Compound	Symmetry	System	Theory	Remark	Result
PbCaZrNbO6	F-43m	-	PBE	-	formation energy -2.58 eV per atom
Mg3Zn5O8	P3m1	P3m1 ordered phase, 12% dissimilar pairs	PBEsol	-	volume 11.9 Å³ per atom
Ag3Ni2In	P-6m2	under biaxial strain of +2% in the (0001) plane	WC	-	density of states within about 0.2 eV of the Fermi level 0.618 states/eV per atom
CrRuAs2	Pmc21	-	WC	-	net magnetic moment 0.57 μB per atom
Al7N2P3As2	Cm	under 3 GPa pressure	LDA	-	volume 16.6 Å³ per atom
Co5Cu	P-6m2	under biaxial strain of -3% in the (0001) plane	MEAM (force field)	-	volume 10.8 Å³ per atom
anti-ThCr2Si2-type La2BiO2	-	-	LDA	doubtful	density of states within about 0.2 eV of the Fermi level 0.151 states/eV per atom
InAl2P3	I-4m2	at the lattice parameters of InAl2As3	LDA	-	mean distance to the nearest neighbour 2.475 Å; mean distance from the P site to its 4 nearest neighbours 2.500 Å